Computed values

orthorhombic tin magnesium selenide (SnMgSe2) in No. 26, on the lattice of PbMgSe2 by hybrid DFT (HSE06) => average distance from each atom to its closest neighbor 2.593 Å, average distance from the Sn site to its 3 nearest neighbors 2.755 Å